Computed values

crystal; space group; case; theory; remark; result
Ge3N8Sn3; C2; +1% uniaxial strain along [100]; DFT-r2SCAN; -; "strain energy per atom 0.635 meV/atom; σ_uniaxial (tensile > 0) 1.836 GPa"
CoCu2Ni2; R-3m; -; DFT-PBEsol; -; "unit cell dimension a 2.471 angstrom; lattice constant c 30.43 angstrom; volumetric mass density 9.391 g/cm^3; average nearest-neighbor distance ⟨dNN⟩ 2.449 angstrom; shortest Cu nearest-neighbour distance 2.471 angstrom; longest Cu–neighbour distance in the first coordination sphere 2.529 angstrom"
RbCoW2O8; C2/m; -; PBE+U; -; "unit cell dimension a 9.989 angstrom; length of lattice vector b 5.802 angstrom; lattice constant c 7.776 angstrom; lattice angle β of the conventional cell 91.50 degrees"
HgSe2Zn; P3m1; -0.5% biaxial strain in the (0001) plane; DFT-PBEsol; -; "strain energy per atom 0.429 meV/atom; average in-plane normal stress (+ tensile, − compressive) -0.460 GPa"
Br3Cl3La2; P-6; -; DFT-PBEsol; -; "elastic constant C33 66.12 GPa; elastic constant C44 25.10 GPa"
MgZn4S4Se; R3m; -1.2% biaxial strain in the (0001) plane; PET-MAD-S 1.6 (machine-learned potential); -; cell volume per atom 20.5 Å^3/atom
rock-salt SnAs; Fm-3m; -; DFT (LDA); -; "average DOS within approximately ±0.2 eV of the Fermi level 0.312 states/eV per atom; Fermi velocity averaged over the Fermi surface 15.05 10⁵ m/s"
Ag3Br2Cl2Cu; R-3m; -; DFT-PBE; doubtful: the gap is so narrow that the bands may be crossed or inverted; computed lowest direct bandgap 0.026 eV